Relaxed structures from a DFT study of these cases:
- the reaction ZrH* + F* + H2(g) → ZrH2* + HF(g) at a top Zr atom (originally bonded to 6 F) on amorphous ZrF4
- the reaction ZrH2* + 2 F* → Zr vacancy + ZrH2F2(g) at a top Zr atom (originally bonded to 6 F) on amorphous ZrF4
- the reaction Zr* + 4 F* → Zr vacancy + ZrF4(g) at a top Zr atom (originally bonded to 6 F) on amorphous ZrF4
- the reaction Zr* + 4 F* + 2 H2(g) → Zr vacancy + ZrH2F2(g) + 2 HF(g) at a top Zr atom (originally bonded to 6 F) on amorphous ZrF4
- the reaction ZrH* + F* + SiH4(g) → ZrH2* + SiH3F(g) at a top Zr atom (originally bonded to 6 F) on amorphous ZrF4
- the reaction Zr* + 4 F* + 2 SiH4(g) → Zr vacancy + ZrH2F2(g) + 2 SiH3F(g) at a top Zr atom (originally bonded to 6 F) on amorphous ZrF4
- a top Zr atom (originally bonded to 6 F) carrying 1 H (the surface has 1 F fewer) on amorphous ZrF4
- a top Zr atom (originally bonded to 6 F) carrying 2 H (the surface has 2 F fewer) on amorphous ZrF4

They can include metastable forms and reference structures, such as a clean host or a free molecule. Learned potentials proposed many of the starting structures, and made any amorphous part.

A slab (F82H2Zr21), relaxed in r2SCAN+rVV10 with the first 29 atoms held:
105
Lattice="11.8 0 0 0 11.8 0 0 0 32.5" pbc="T T F"
F 5.17 3.667 6
F 0.532 4.225 6.299
F 5.885 0.834 6.603
F 3.021 1.759 6.646
F 0.841 9.251 6.901
F 9.832 0.775 7.142
Zr 4.769 2.257 7.186
F 8.232 7.753 7.41
F 10.081 3.403 7.685
F 5.358 6.38 7.696
F 0.776 6.566 7.722
Zr 11.765 4.638 8.037
F 10.121 5.927 7.964
F 6.467 2.883 8.49
F 3.026 7.664 8.563
Zr 1.106 8.451 8.568
F 0.235 2.608 8.72
F 3.941 3.478 8.74
F 10.767 8.273 8.673
F 2.725 10.107 8.707
Zr 10.246 1.605 8.767
F 4.37 0.72 8.857
F 1.751 4.505 8.991
F 11.655 0.06 9.06
Zr 8.93 7.241 9.077
F 4.989 9.115 9.229
Zr 4.928 7.051 9.395
F 8.822 0.213 9.552
F 8.221 5.291 9.582
F 6.93 7.457 9.721
F 8.892 2.822 9.775
F 8.545 9.291 9.763
Zr 4.121 10.899 9.96
F 6.295 10.957 10.039
F 11.13 4.864 10.087
F 5.782 5.214 10.11
F 0.646 9.693 10.088
F 3.436 5.909 10.177
F 0.843 7.107 10.229
Zr 7.03 3.534 10.325
Zr 3.098 3.906 10.589
F 2.242 11.646 10.576
F 2.136 2.296 10.82
F 10.862 1.404 10.85
F 5.011 3.073 10.917
F 9.961 7.07 10.892
F 7.031 1.69 11.027
Zr 8.097 10.828 11.078
Zr 0.28 11.542 11.145
F 10.27 10.59 11.166
F 3.559 9.527 11.389
F 1.421 4.779 11.5
F 4.984 7.488 11.485
F 4.479 0.286 11.596
Zr 11.66 6.104 11.742
F 7.776 4.091 12.114
F 2.503 7.255 12.322
F 8.29 9.229 12.315
F 8.874 0.352 12.4
F 3.696 4.447 12.498
F 0.772 10.143 12.534
F 6.554 11.069 12.501
F 10.122 5.079 12.639
F 0.683 0.896 12.728
F 11.646 7.864 12.73
F 8.036 6.661 13.008
Zr 3.936 8.289 13.126
H 0.515 5.696 13.436
F 6.03 8.48 13.547
F 4.319 10.286 13.646
Zr 5.184 0.448 13.679
F 3.116 0.877 13.747
F 5.146 2.538 13.708
F 0.984 3.312 13.846
F 9.155 2.627 13.872
F 6.287 4.884 13.896
F 10.564 10.861 14.014
Zr 8.438 4.742 14.075
F 4.417 6.608 14.148
F 7.125 1.029 14.206
Zr 7.954 8.334 14.329
F 2.305 8.782 14.334
Zr 9.19 0.594 14.523
Zr 4.371 4.4 14.542
F 9.972 8.457 14.495
Zr 0.206 9.251 14.49
F 8.182 10.465 14.568
F 1.172 11.151 14.789
Zr 1.409 1.497 14.873
F 2.527 5.307 14.859
F 11.109 1.311 14.966
F 10.306 4.835 15.129
F 3.139 2.904 15.161
F 0.361 7.207 15.17
Zr 0.535 5.002 15.281
F 8.341 6.455 15.287
F 5.033 0.135 15.511
F 7.815 3.858 15.618
F 7.057 8.554 15.964
F 0.653 3.164 16.173
F 4.972 4.686 16.284
F 11.62 9.558 16.294
F 8.849 0.659 16.352
F 2.008 0.987 16.567
H 1.015 5.556 16.955

A slab (F82H2Zr21), relaxed in r2SCAN+rVV10 with the first 29 atoms held:
105
Lattice="11.8 0 0 0 11.8 0 0 0 32.5" pbc="T T F"
F 5.17 3.667 6
F 0.532 4.225 6.299
F 5.885 0.834 6.603
F 3.021 1.759 6.646
F 0.841 9.251 6.901
F 9.832 0.775 7.142
Zr 4.769 2.257 7.186
F 8.232 7.753 7.41
F 10.081 3.403 7.685
F 5.358 6.38 7.696
F 0.776 6.566 7.722
Zr 11.765 4.638 8.037
F 10.121 5.927 7.964
F 6.467 2.883 8.49
F 3.026 7.664 8.563
Zr 1.106 8.451 8.568
F 0.235 2.608 8.72
F 3.941 3.478 8.74
F 10.767 8.273 8.673
F 2.725 10.107 8.707
Zr 10.246 1.605 8.767
F 4.37 0.72 8.857
F 1.751 4.505 8.991
F 11.655 0.06 9.06
Zr 8.93 7.241 9.077
F 4.989 9.115 9.229
Zr 4.928 7.051 9.395
F 8.822 0.213 9.552
F 8.221 5.291 9.582
F 6.929 7.453 9.726
F 8.898 2.826 9.782
F 8.538 9.291 9.765
Zr 4.117 10.902 9.959
F 6.287 10.962 10.038
F 11.135 4.857 10.086
F 5.773 5.206 10.111
F 0.644 9.69 10.09
F 3.43 5.916 10.168
F 0.835 7.101 10.223
Zr 7.035 3.532 10.336
Zr 3.114 3.909 10.582
F 2.231 11.649 10.571
F 2.157 2.301 10.847
F 10.861 1.401 10.851
F 5.02 3.046 10.905
F 9.968 7.065 10.885
F 7.046 1.683 11.028
Zr 8.087 10.829 11.079
Zr 0.271 11.535 11.144
F 10.261 10.585 11.168
F 3.547 9.53 11.383
F 1.436 4.776 11.494
F 4.977 7.491 11.491
F 4.461 0.289 11.6
Zr 11.667 6.09 11.74
F 7.732 4.103 12.142
F 2.485 7.277 12.302
F 8.261 9.226 12.317
F 8.869 0.346 12.404
F 3.763 4.491 12.454
F 0.76 10.137 12.537
F 6.541 11.078 12.5
F 10.12 5.071 12.606
F 0.671 0.887 12.732
F 11.641 7.85 12.726
F 8.029 6.651 13.028
Zr 3.919 8.298 13.12
H 0.565 5.663 13.422
F 6.003 8.445 13.583
F 4.308 10.29 13.634
Zr 5.163 0.459 13.68
F 5.089 2.542 13.734
F 3.094 0.888 13.774
F 0.932 3.308 13.819
F 9.137 2.621 13.876
F 6.302 4.877 14.024
F 10.541 10.843 14.022
Zr 8.481 4.743 14.108
F 7.102 1.041 14.201
F 4.317 6.609 14.179
Zr 7.947 8.322 14.338
F 2.296 8.793 14.329
Zr 9.162 0.581 14.526
Zr 4.311 4.437 14.534
H 2.497 5.223 14.493
F 9.969 8.45 14.488
Zr 0.194 9.234 14.485
F 8.157 10.457 14.57
F 1.141 11.143 14.799
Zr 1.366 1.486 14.872
F 11.074 1.287 14.963
F 10.411 4.866 15.06
F 0.392 7.174 15.142
F 3.037 2.978 15.162
Zr 0.688 4.977 15.245
F 8.394 6.466 15.304
F 5.026 0.119 15.509
F 7.937 3.89 15.695
F 7.069 8.537 15.982
F 0.584 3.126 16.142
F 4.721 4.827 16.31
F 11.624 9.512 16.297
F 8.816 0.646 16.356
F 2.011 0.988 16.552
F 1.556 5.517 16.827

A slab (F82H2Zr21), relaxed in r2SCAN+rVV10 with the first 29 atoms held:
105
Lattice="11.8 0 0 0 11.8 0 0 0 32.5" pbc="T T F"
F 5.17 3.667 6
F 0.532 4.225 6.299
F 5.885 0.834 6.603
F 3.021 1.759 6.646
F 0.841 9.251 6.901
F 9.832 0.775 7.142
Zr 4.769 2.257 7.186
F 8.232 7.753 7.41
F 10.081 3.403 7.685
F 5.358 6.38 7.696
F 0.776 6.566 7.722
Zr 11.765 4.638 8.037
F 10.121 5.927 7.964
F 6.467 2.883 8.49
F 3.026 7.664 8.563
Zr 1.106 8.451 8.568
F 0.235 2.608 8.72
F 3.941 3.478 8.74
F 10.767 8.273 8.673
F 2.725 10.107 8.707
Zr 10.246 1.605 8.767
F 4.37 0.72 8.857
F 1.751 4.505 8.991
F 11.655 0.06 9.06
Zr 8.93 7.241 9.077
F 4.989 9.115 9.229
Zr 4.928 7.051 9.395
F 8.822 0.213 9.552
F 8.221 5.291 9.582
F 6.93 7.457 9.721
F 8.892 2.822 9.775
F 8.546 9.291 9.762
Zr 4.122 10.899 9.959
F 6.296 10.957 10.038
F 11.131 4.864 10.087
F 5.782 5.213 10.11
F 0.647 9.693 10.089
F 3.436 5.909 10.177
F 0.844 7.108 10.229
Zr 7.029 3.534 10.325
Zr 3.097 3.906 10.588
F 2.242 11.646 10.576
F 2.136 2.296 10.821
F 10.863 1.404 10.85
F 5.011 3.073 10.917
F 9.961 7.069 10.892
F 7.03 1.69 11.026
Zr 8.098 10.827 11.078
Zr 0.28 11.542 11.146
F 10.27 10.589 11.166
F 3.56 9.528 11.39
F 1.421 4.78 11.5
F 4.983 7.489 11.485
F 4.481 0.287 11.594
Zr 11.66 6.105 11.743
F 7.774 4.091 12.114
F 2.504 7.258 12.324
F 8.291 9.228 12.313
F 8.876 0.352 12.399
F 3.697 4.451 12.496
F 0.774 10.144 12.536
F 6.555 11.068 12.499
F 10.122 5.079 12.638
F 0.681 0.896 12.729
F 11.645 7.867 12.727
F 8.037 6.661 13.006
Zr 3.937 8.291 13.126
H 0.515 5.701 13.437
F 6.031 8.48 13.546
F 4.322 10.288 13.646
Zr 5.186 0.45 13.676
F 3.117 0.876 13.743
F 5.148 2.542 13.707
F 0.978 3.309 13.845
F 9.16 2.63 13.871
F 6.289 4.887 13.897
F 10.564 10.863 14.012
Zr 8.439 4.74 14.074
F 4.417 6.609 14.15
F 7.128 1.034 14.194
Zr 7.955 8.333 14.328
F 2.308 8.785 14.335
Zr 9.19 0.594 14.521
Zr 4.372 4.404 14.539
F 9.973 8.459 14.494
Zr 0.208 9.251 14.491
F 8.182 10.465 14.565
F 1.172 11.152 14.792
Zr 1.412 1.497 14.871
F 2.524 5.308 14.855
F 11.109 1.309 14.976
F 10.308 4.832 15.128
F 3.138 2.907 15.15
F 0.365 7.212 15.168
Zr 0.535 5.002 15.28
F 8.346 6.455 15.285
F 5.041 0.138 15.508
F 7.814 3.858 15.617
F 7.059 8.552 15.963
F 0.662 3.164 16.176
F 8.825 0.658 16.346
F 4.968 4.683 16.284
F 11.615 9.563 16.293
F 2.04 0.99 16.555
H 0.998 5.559 16.957

A slab (F82H2Zr21), relaxed in r2SCAN+rVV10 with the first 29 atoms held:
105
Lattice="11.8 0 0 0 11.8 0 0 0 32.5" pbc="T T F"
F 5.17 3.667 6
F 0.532 4.225 6.299
F 5.885 0.834 6.603
F 3.021 1.759 6.646
F 0.841 9.251 6.901
F 9.832 0.775 7.142
Zr 4.769 2.257 7.186
F 8.232 7.753 7.41
F 10.081 3.403 7.685
F 5.358 6.38 7.696
F 0.776 6.566 7.722
Zr 11.765 4.638 8.037
F 10.121 5.927 7.964
F 6.467 2.883 8.49
F 3.026 7.664 8.563
Zr 1.106 8.451 8.568
F 0.235 2.608 8.72
F 3.941 3.478 8.74
F 10.767 8.273 8.673
F 2.725 10.107 8.707
Zr 10.246 1.605 8.767
F 4.37 0.72 8.857
F 1.751 4.505 8.991
F 11.655 0.06 9.06
Zr 8.93 7.241 9.077
F 4.989 9.115 9.229
Zr 4.928 7.051 9.395
F 8.822 0.213 9.552
F 8.221 5.291 9.582
F 6.93 7.457 9.718
F 8.891 2.822 9.777
F 8.548 9.289 9.754
Zr 4.123 10.9 9.959
F 6.298 10.956 10.032
F 11.133 4.871 10.085
F 5.782 5.215 10.104
F 0.648 9.692 10.089
F 3.438 5.912 10.19
F 0.849 7.106 10.229
Zr 7.028 3.535 10.321
Zr 3.094 3.908 10.591
F 2.243 11.647 10.578
F 10.86 1.404 10.849
F 2.127 2.302 10.821
F 5.005 3.084 10.925
F 9.963 7.075 10.891
F 7.023 1.694 11.025
Zr 8.098 10.823 11.075
Zr 0.279 11.541 11.146
F 10.273 10.585 11.164
F 3.568 9.526 11.393
F 1.419 4.79 11.507
F 5.003 7.492 11.485
F 4.489 0.291 11.587
Zr 11.656 6.11 11.746
F 7.754 4.091 12.115
F 2.523 7.255 12.34
F 8.288 9.217 12.303
F 8.873 0.345 12.395
F 3.67 4.433 12.52
F 0.785 10.152 12.537
F 6.561 11.069 12.493
F 10.099 5.084 12.606
F 0.676 0.908 12.724
F 11.672 7.872 12.705
F 8.01 6.652 13.003
Zr 3.962 8.295 13.127
H 0.452 5.685 13.467
F 6.042 8.466 13.578
F 4.353 10.294 13.636
Zr 5.19 0.455 13.674
F 3.132 0.89 13.722
F 5.177 2.554 13.716
F 9.142 2.604 13.833
F 0.939 3.341 13.818
F 6.306 4.895 13.924
F 10.578 10.887 14.006
Zr 8.459 4.714 14.062
F 4.413 6.587 14.145
F 7.132 1.008 14.219
Zr 7.993 8.313 14.318
F 2.358 8.819 14.335
Zr 9.201 0.584 14.52
Zr 4.395 4.406 14.545
F 10.008 8.466 14.457
Zr 0.244 9.253 14.5
F 8.196 10.441 14.566
F 1.185 11.161 14.795
Zr 1.405 1.519 14.853
F 11.108 1.352 14.978
F 2.546 5.313 14.989
F 3.131 2.911 15.112
F 10.358 4.686 15.061
F 0.452 7.259 15.15
Zr 0.56 4.931 15.294
F 8.483 6.428 15.255
F 5.017 0.156 15.508
F 7.845 3.842 15.616
H 0.783 3.109 16.043
F 7.117 8.475 15.97
F 4.988 4.629 16.299
F 11.598 9.587 16.285
F 8.87 0.639 16.352
F 1.959 1.036 16.576
F 0.539 5.41 17.113

A slab (F82H2Zr21), relaxed in r2SCAN+rVV10 with the first 29 atoms held:
105
Lattice="11.8 0 0 0 11.8 0 0 0 32.5" pbc="T T F"
F 5.17 3.667 6
F 0.532 4.225 6.299
F 5.885 0.834 6.603
F 3.021 1.759 6.646
F 0.841 9.251 6.901
F 9.832 0.775 7.142
Zr 4.769 2.257 7.186
F 8.232 7.753 7.41
F 10.081 3.403 7.685
F 5.358 6.38 7.696
F 0.776 6.566 7.722
Zr 11.765 4.638 8.037
F 10.121 5.927 7.964
F 6.467 2.883 8.49
F 3.026 7.664 8.563
Zr 1.106 8.451 8.568
F 0.235 2.608 8.72
F 3.941 3.478 8.74
F 10.767 8.273 8.673
F 2.725 10.107 8.707
Zr 10.246 1.605 8.767
F 4.37 0.72 8.857
F 1.751 4.505 8.991
F 11.655 0.06 9.06
Zr 8.93 7.241 9.077
F 4.989 9.115 9.229
Zr 4.928 7.051 9.395
F 8.822 0.213 9.552
F 8.221 5.291 9.582
F 6.94 7.471 9.733
F 8.899 2.816 9.78
F 8.579 9.294 9.788
Zr 4.154 10.898 9.949
F 6.34 10.93 10.05
F 11.128 4.829 10.109
F 5.802 5.212 10.089
F 3.436 5.86 10.051
F 0.679 9.689 10.142
F 0.803 7.113 10.219
Zr 7.021 3.534 10.318
F 2.092 2.3 10.494
F 2.277 11.652 10.582
Zr 3.11 3.892 10.685
F 10.885 1.392 10.856
F 5.017 3.049 10.948
F 9.952 7.069 10.881
F 7.057 1.691 11.049
Zr 8.134 10.831 11.089
Zr 0.32 11.556 11.09
F 10.333 10.587 11.187
F 3.562 9.57 11.398
F 1.465 4.88 11.545
F 4.948 7.513 11.47
F 4.562 0.26 11.578
Zr 11.62 6.095 11.723
F 7.748 4.143 12.09
F 4.115 5.009 12.264
F 2.443 7.352 12.319
F 8.952 0.355 12.402
F 8.378 9.252 12.352
F 6.628 11.049 12.523
F 0.832 1.025 12.601
F 10.086 5.103 12.624
F 11.571 7.94 12.647
F 0.847 10.294 12.663
F 2.81 3.125 12.833
F 8.119 6.728 13.019
Zr 3.94 8.3 13.121
H 0.398 5.903 13.47
F 6.073 8.414 13.51
Zr 5.254 0.433 13.683
F 3.229 0.785 13.693
F 5.246 2.537 13.659
F 0.389 3.597 13.679
F 4.428 10.255 13.665
F 6.256 4.984 13.826
F 9.058 2.732 13.861
Zr 8.355 4.801 14.061
F 10.73 10.906 14.117
F 7.199 1.022 14.226
F 4.277 6.699 14.243
Zr 4.298 4.359 14.253
F 2.287 8.933 14.285
Zr 1.535 1.968 14.376
Zr 7.95 8.397 14.356
Zr 0.181 9.178 14.386
Zr 9.277 0.692 14.506
F 11.134 1.521 14.646
F 10.011 8.456 14.631
F 8.323 10.51 14.578
F 2.395 5.165 14.676
F 10.212 4.927 15.131
F 3.237 2.821 15.242
Zr 0.427 5.076 15.247
F 0.444 7.274 15.203
F 8.229 6.542 15.315
F 5.118 0.134 15.519
F 1.477 0.506 15.569
F 7.735 3.957 15.625
H 0.986 3.237 15.84
F 7.006 8.72 15.947
F 4.838 4.741 16.006
F 0.333 9.809 16.132
F 9.04 0.765 16.352
F 0.478 5.39 17.106
